First-principles data

crystal & system & theory & remark & ΔETS (vs. separated reactants) [eV] & barrier height measured from the adsorbed state [eV] & shift of the transition-state energy by the inhibitor, inhibited less uninhibited surface, each at its best site [eV] & reaction energy before product desorption, relative to the separated reactants [eV] & overall energy change of reaction from isolated reactants to isolated products [eV] \\
\hline
amorphous SiO2 surface bearing 4.1 OH groups per nm² & reaction Mo(CO)6 → Mo(CO)5* + CO at a full inhibitor layer of pivalic acid (bound by tBuCOOH + OH* → C5H9O2* + H2O; 2.8 per nm²), less one molecule per cell,, simulation cell cross-section 1.45 nm² & optB88-vdW//r²SCAN+rVV10 & not checked against measurements; one patch of a glass that a learned potential made; the slab has a lower form & 0.48 & 1.39 & 0.33 & 0.07 & 0.42 \\